Calculated properties

Q: What does rev-vdW-DF2 give for Ta2MoN3 (R32) (+2% uniaxial strain along [0001], other dimensions held)?
A: The density of states N(E) averaged over approximately E<sub>F</sub> ± 0.2 eV is 0.410 states/eV per atom, the strain-induced change in total energy is 9.678 meV/atom and the stress along the uniaxial loading direction (positive for tension) is 14.56 GPa.

Task: estimate the PBEsol+DMFT result for Nb<sub>3</sub>Ru (Fm-3m) (at 15 GPa).
Answer: largest lasting magnetic moment of any d shell in the paramagnetic regime 0.082 μB, largest instantaneous d-shell moment m<sub>inst</sub> 1.717 μB and quasi-particle mass in units of the bare band mass 1.104

Task: estimate the r2SCAN result for LaSeCl (Pnma).
Answer: mean electronic dielectric constant ε<sub>∞</sub> 6.294 and direction-averaged n(0) 2.509

Task: estimate the r2SCAN result for Sr<sub>3</sub>Ca<sub>3</sub>GeO<sub>8</sub> (C2/m) (-3% biaxial strain in the (001) plane) (remark: without LO-TO splitting).
Answer: maximum zone-center phonon frequency (no LO-TO splitting) 594 cm⁻¹

Q: What does PBEsol give for YRhH<sub>6</sub> (R-3m)?
A: The harmonic average of the effective mass of holes over crystal directions is 0.223 m₀, the Voigt–Reuss–Hill shear modulus is 50.70 GPa, the E<sub>Hill</sub> is 126.5 GPa, the elastic stiffness coefficient c<sub>11</sub> is 171.8 GPa and the elastic stiffness coefficient c<sub>12</sub> is 46.75 GPa.

Q: What does LDA give for Ba2TiCuN (P4/mmm) (remark: doubtful: it includes the strain energy of another functional's geometry)?
A: The formation enthalpy is -0.30 eV/atom.

Q: What does r2SCAN give for rhombohedral RbK2ScCl6 (No. 148) (+1.5% uniaxial deformation along [11-20], cell otherwise fixed)?
A: The static ε<sub>r</sub> is 5.7.

Task: estimate the PBEsol result for NiSi (P4/nmm).
Answer: density of states N(E) averaged over approximately E<sub>F</sub> ± 0.2 eV 0.294 states/eV per atom and avg. Fermi velocity v<sub>F</sub> 5.780 10⁵ m/s

Task: estimate the vdW-DF2 result for AlB2N2P (I-4m2).
Answer: calculated minimum direct energy gap 1.793 eV

Task: estimate the r2SCAN result for In<sub>2</sub>SbBi (I-42d) (remark: without LO-TO splitting).
Answer: maximum zone-center phonon frequency (no LO-TO splitting) 170 cm⁻¹

Q: What does HSE06 give for Au<sub>3</sub>SbSe<sub>4</sub> (I-42m)?
A: The average volume per atom is 27.0 A^3/atom.

Task: estimate the TPSS result for Nb<sub>3</sub>VGa<sub>2</sub>C<sub>2</sub> (P3m1).
Answer: average volume per atom 13.9 A^3/atom

Q: What does r2SCAN give for double perovskite MgLa<sub>2</sub>GeO<sub>6</sub> (+3% uniaxial strain along [11-20])?
A: The static ε<sub>r</sub> is 26.3.

Q: What does HSE06 give for Ti<sub>4</sub>WCo<sub>3</sub> (P4/mmm)?
A: The average volume per atom is 13.6 A^3/atom.

Q: What does PBEsol give for ZrTe<sub>2</sub> (Fd-3m) (on the lattice of TiTe2) (remark: without LO-TO splitting)?
A: The maximum zone-center phonon frequency (no LO-TO splitting) is 229 cm⁻¹.

Task: estimate the PBEsol result for Na2TiF6 (P-31m).
Answer: K<sub>0</sub> 44 GPa